Computed values

| formula | space group | theory | remark | result | lab value |
|---|---|---|---|---|---|
| CaLaCrWO6 | Pc | HSE06 | - | maximum absolute site-projected moment within Cr spheres 2.35 Bohr magnetons; maximum absolute site-projected moment within W spheres 0.83 Bohr magnetons | - |
| silver lead manganese chloride (AgPbMn2Cl8) | P-1 | HSE06 | - | maximum absolute site-projected moment within Mn spheres 4.36 Bohr magnetons; maximum absolute site-projected moment within Ag spheres 0.20 Bohr magnetons | - |
| NiCrTeO6 | P-31c | HSE06 | - | maximum absolute site-projected moment within Ni spheres 1.76 Bohr magnetons; maximum absolute site-projected moment within Cr spheres 1.70 Bohr magnetons | - |
| NiIrF6 | P-31c | HSE06 | - | maximum absolute site-projected moment within Ni spheres 1.77 Bohr magnetons; maximum absolute site-projected moment within Ir spheres 0.56 Bohr magnetons | - |
| magnesium manganese(III) oxide | Imma | HSE06 | - | maximum absolute site-projected moment within Mn spheres 3.95 Bohr magnetons | - |
| cobalt vanadium oxide (CoVO3) | P-1 | HSE06 | - | maximum absolute site-projected moment within Co spheres 2.56 Bohr magnetons; maximum absolute site-projected moment within V spheres 0.77 Bohr magnetons | - |
| K2Co(C2O4)2·6H2O | P2_1/c | HSE06 | - | maximum absolute site-projected moment within Co spheres 2.64 Bohr magnetons | - |
| barium dysprosium tungsten oxide (Ba2DyWO6) | C2/m | HSE06 | 4f moments left out | maximum absolute site-projected moment within W spheres 0.40 Bohr magnetons | - |
| MnB2I8 | C2/m | HSE06 | - | maximum absolute site-projected moment within Mn spheres 4.58 Bohr magnetons | - |
| cesium calcium uranium bromide (CsCaUBr6) | P-31c | HSE06 | - | maximum absolute site-projected moment within U spheres 2.79 Bohr magnetons | - |
| rubidium sodium uranium chloride (Rb2NaUCl8) | P2/m | HSE06 | - | maximum absolute site-projected moment within U spheres 1.06 Bohr magnetons | - |
| chromium oxide (Cr6O11) | P-1 | HSE06 | - | maximum absolute site-projected moment within Cr spheres 2.20 Bohr magnetons; maximum absolute site-projected moment within O spheres 0.30 Bohr magnetons | - |
| Bi3V16O32 | P1 | HSE06 | - | maximum absolute site-projected moment within V spheres 1.45 Bohr magnetons; maximum absolute site-projected moment within O spheres 0.11 Bohr magnetons | - |
| SrCrCmZrO6 | R3m | HSE06 | - | largest absolute value of the integrated magnetization in a Cm atomic sphere 6.47 Bohr magnetons; maximum absolute site-projected moment within Cr spheres 2.39 Bohr magnetons | - |
| calcium manganese vanadium oxide (Ca3Mn2V3O12) | Ia-3d | HSE06 | - | maximum absolute site-projected moment within Mn spheres 4.14 Bohr magnetons; maximum absolute site-projected moment within V spheres 0.41 Bohr magnetons | - |
| potassium sodium chromium fluoride (KNa2CrF6) | P2_1/c | HSE06 | - | maximum absolute site-projected moment within Cr spheres 2.42 Bohr magnetons | - |
| cerium tungsten oxide (Ce6WO12) | R-3 | HSE06 | - | maximum absolute site-projected moment within Ce spheres 0.90 Bohr magnetons | - |
| cesium lead chromium bromide (CsPb2CrBr8) | P-1 | HSE06 | - | maximum absolute site-projected moment within Cr spheres 2.92 Bohr magnetons | - |
| Hg3CrO2F6 | C2/m | HSE06 | - | maximum absolute site-projected moment within Cr spheres 1.64 Bohr magnetons | - |
| barium lanthanum titanium oxide (BaLaTi2O5) | P4/mmm | HSE06 | - | maximum absolute site-projected moment within Ti spheres 0.39 Bohr magnetons | - |
| manganous bromide | P-3m1 | HSE06 | - | maximum absolute site-projected moment within Mn spheres 4.57 Bohr magnetons | ordered moment 5 μB (trigonal, for Mn, 1.35 K) |
| AgCu4(AsO4)3 | C2/c | HSE06 | - | maximum absolute site-projected moment within Cu spheres 0.79 Bohr magnetons | - |
| calcium iron tin oxide (CaFeSn2O6) | P4_2/nmc | HSE06 | - | maximum absolute site-projected moment within Fe spheres 3.46 Bohr magnetons | - |
| SrCoP2O7 | P2_1/c | HSE06 | - | maximum absolute site-projected moment within Co spheres 2.60 Bohr magnetons | - |